When Ti substitutional for W at the C11b WSi2 (211) twin boundary (1 solute atom per 0.85 nm²) is calculated with r2SCAN meta-GGA (remark: not checked against measurements), the segregation energy from a substitutional site in bulk WSi2 (negative if bound) (most stable site) is -0.43 eV.